Task: estimate the RPBE result for Pb2ZrSnO6 (P4mm) (remark: doubtful).
Answer: directionally averaged hole effective mass (harmonic mean) 0.789 m₀

Q: What does DFT-LDA give for WMoO4 (No. 187)?
A: The directionally averaged hole effective mass (harmonic mean) is 0.476 m₀.

Task: estimate the r2SCAN meta-GGA result for MgAl2SiO6 (No. 164) (-3% isotropic strain within the (0001) plane).
Answer: directionally averaged hole effective mass (harmonic mean) 1.207 m₀

Task: estimate the DFT (PBEsol) result for InGaAl2O6 (No. 8) (biaxially strained by +4.5% in the (100) plane, cell otherwise fixed) (remark: doubtful).
Answer: directionally averaged hole effective mass (harmonic mean) 3.284 m₀

Q: What does mBJ give for Zn3SeTe2 (No. 119) (-1.2% uniaxial deformation along [001])?
A: The directionally averaged hole effective mass (harmonic mean) is 0.330 m₀.

Q: What does r2SCAN+D3(BJ) give for MgZnCl4 (No. 115) (remark: doubtful)?
A: The directionally averaged hole effective mass (harmonic mean) is 1.757 m₀.

Q: What does DFT (PBEsol) give for RbAuSe (Cmcm)?
A: The directionally averaged hole effective mass (harmonic mean) is 0.743 m₀.

Task: estimate the DFT (PBE) result for LaYGa2O6 (No. 155) (P = 10 GPa).
Answer: directionally averaged hole effective mass (harmonic mean) 1.614 m₀

Task: estimate the DFT (PBE) result for SnSi4C5 (P3m1) (-2% uniaxial strain along [1-100]).
Answer: directionally averaged hole effective mass (harmonic mean) 0.593 m₀, strain energy Es 5.765 meV/atom and σ_uniaxial (tensile > 0) -7.763 GPa

Task: estimate the GFN1-xTB (tight binding) result for Si2GeN4 (No. 11) ([100] axis strained by +2%, remaining dimensions unchanged).
Answer: directionally averaged hole effective mass (harmonic mean) 2.084 m₀, strain energy Es 3.706 meV/atom and σ_uniaxial (tensile > 0) 4.963 GPa

Q: What does DFT (PBE) give for Ag3Bi2SbS6 (No. 164) (remark: doubtful: the gap is so narrow that the bands may be inverted)?
A: The directionally averaged hole effective mass (harmonic mean) is 0.289 m₀.

Task: estimate the DFT-LDA result for paraelectric caesium dihydrogen phosphate (+3.38% [001]/[010] shear strain) (remark: doubtful).
Answer: directionally averaged hole effective mass (harmonic mean) 5.334 m₀

Task: estimate the mBJ result for ScBN2 (C2/m) (remark: doubtful).
Answer: directionally averaged hole effective mass (harmonic mean) 1.736 m₀

Task: estimate the DFT (PBE) result for In2GaAlO6 (Cm) (+1% biaxial strain in the (100) plane) (remark: doubtful).
Answer: directionally averaged hole effective mass (harmonic mean) 4.767 m₀

Q: What does PW91 give for TaNbV2O10 (No. 38) (biaxially strained by +3% in the (001) plane, cell otherwise fixed) (remark: doubtful)?
A: The directionally averaged hole effective mass (harmonic mean) is 2.281 m₀.

Task: estimate the optB86b-vdW result for HfTi3O8 (No. 12).
Answer: directionally averaged hole effective mass (harmonic mean) 2.927 m₀

Task: estimate the DFT (PBE) result for LiTaO3 (R-3c) (at 8 GPa).
Answer: directionally averaged hole effective mass (harmonic mean) 0.733 m₀

Task: estimate the DFT (PBEsol) result for GeSi2O6 (No. 21) (remark: doubtful).
Answer: directionally averaged hole effective mass (harmonic mean) 2.721 m₀

Q: What does revPBE+D3(BJ) give for Mg2CdHgTe4 (No. 8)?
A: The directionally averaged hole effective mass (harmonic mean) is 0.274 m₀.

Q: What does DFT-LDA give for In2Ga6TeSe7 (No. 156) (+5.4% [1-100]/[0001] shear strain)?
A: The directionally averaged hole effective mass (harmonic mean) is 0.129 m₀, the strain energy Es is -0.511 meV/atom and the shearing stress is -0.129 GPa.

Q: What does DFT (PBE) give for AgTlTeO3 (No. 45)?
A: The directionally averaged hole effective mass (harmonic mean) is 4.250 m₀.

Q: What does DFT-LDA give for baddeleyite-type titanium(IV) oxide (remark: doubtful)?
A: The directionally averaged hole effective mass (harmonic mean) is 1.278 m₀.
Experimentally, TiO2 (anatase, I41/amd) has a hole mass of 0.8 m_e (298 K).

Task: estimate the DFT (PBEsol) result for SiGe2N4 (No. 11).
Answer: directionally averaged hole effective mass (harmonic mean) 1.469 m₀

Task: estimate the DFT (PBEsol) result for Mg2CdZn3O6 (No. 156) (+2.4% isotropic strain within the (11-20) plane).
Answer: directionally averaged hole effective mass (harmonic mean) 1.110 m₀, strain energy Es 10.53 meV/atom and avg. in-plane stress (+ = tension) 6.799 GPa